PtTaSi [F-43m, no. 216] by RPA@r2SCAN → ΔEf -0.28 eV per atom
GeTiO3 [P4mm, no. 99], under 16 GPa pressure by HSE06 → calculated band-gap energy 2.57 eV